Simulation summary

HSE06 predicts that GeO (space group Pca21, No. 29) has a calculated band gap energy Eg of the free-standing monolayer of 4.32 eV.